formula & space group & theory & ⟨d⟩ from the In site to its 6 NNs [angstrom] \\
\hline
monoclinic indium disilicate (In2Si2O7) & #12 & PBEsol & 2.175 \\